Simulation summary

Within DFT-r2SCAN, Ba2CuO2Se (P4/mmm, #123) is found to have an atomic volume of 20.1 Å³ per atom.
Within r2SCAN+rVV10 with HSE06 band edges, a film of BaMg2As2(0001) on WSe2(0001) is found to have a valence band lineup (BaMg2As2 measured from WSe2) of 0.940 eV and a conduction band lineup (BaMg2As2 measured from WSe2) of 1.10 eV.
Within DFT-r2SCAN, Ni on amorphous ZrO2 (remark: a learned potential made the glass) is found to have a work function of the separated electrode of 4.38 eV and a work per unit area to separate the interface without relaxation of 1.94 J/m2.
Sb(01-15) on top of CaIr2P2(10-10) was studied in r2SCAN+rVV10 (remark: this method failed a lab check: work of separation), where its ideal work of separation equals 1.18 J/m2.
Ni3N(0001) on top of cubic TaN(100), fit 2 was studied in r2SCAN+rVV10, where its ideal work of separation equals 3.55 J/m2, its shortest film–substrate distance equals 2.42 Å and its work function of Ni3N minus that of TaN equals 2.34 eV.
Bi4Se3(0001) on top of Zr(0001) was studied in r2SCAN+rVV10, where its ideal work of separation equals 2.90 J/m2, its shortest film–substrate distance equals 2.68 Å and its work function of Bi4Se3 minus that of Zr equals 0.640 eV.
Within r2SCAN+rVV10 with HSE06 band edges, a PtSSe/ZrSe2 van der Waals heterostructure (remark: this method failed a lab check: barrier for holes) is found to have a valence band lineup (ZrSe2 measured from PtSSe) of 0.0721 eV.
MoN(11-20) deposited on trigonal SiO2(10-10) was studied in r2SCAN+rVV10 with HSE06 band edges (remark: this method failed a lab check: a barrier's change between two metals on one substrate), where its Schottky barrier height for electrons equals 2.51 eV and its Schottky barrier height for holes equals 5.35 eV.
Au(111) on top of Ba4Sb2O(001) was studied in r2SCAN+rVV10, where its shortest film–substrate distance equals 2.78 Å and its interfacial dipole energy equals 2.34 eV.
Within r2SCAN with hybrid band edges, Ti0.8Nb0.2O2.1/GaN (remark: a learned potential made the glass) is found to have a valence band offset (barrier for holes from GaN into Ti0.8Nb0.2O2.1) of 0.821 eV.
Na(110) on top of Ta2C(0001), fit 4 was studied in r2SCAN+rVV10, where its ideal work of separation equals 1.54 J/m2, its shortest film–substrate distance equals 3.08 Å and its work function of Na minus that of Ta2C equals -2.13 eV.
Within r2SCAN+rVV10, Mo3B2(201) on top of t-HfO2(100) (remark: this method failed a lab check: work of separation) is found to have an ideal work of separation of 2.00 J/m2.
Re(0001) on top of rhombohedral Al2O3(0001) was studied in r2SCAN+rVV10 (remark: this method failed a lab check: work of separation), where its ideal work of separation equals 2.28 J/m2.
Lu2O3(110) on top of BaTe(100) was studied in r2SCAN+rVV10, where its ideal work of separation equals 0.936 J/m2, its shortest film–substrate distance equals 2.74 Å and its interfacial dipole energy equals -0.976 eV.
Hf2S(0001) on top of KHoS2(10-14), fit 4 was studied in r2SCAN+rVV10, where its shortest film–substrate distance equals 2.62 Å and its interfacial dipole energy equals 2.02 eV.
the Al0.9375Ga0.0625As0.3125P0.6875/AlxGa1−xAs (x = 0.0625) heterojunction, strained to GaAs (001) was studied in HSE06 + spin-orbit coupling, where its conduction band lineup (Al0.0625Ga0.9375As measured from Al0.9375Ga0.0625As0.3125P0.6875) equals 0.227 eV, its valence band lineup (Al0.9375Ga0.0625As0.3125P0.6875 measured from Al0.0625Ga0.9375As) equals -0.730 eV, its calculated Eg(Al0.9375Ga0.0625As0.3125P0.6875) equals 1.88 eV and its calculated Eg(Al0.0625Ga0.9375As) equals 1.37 eV.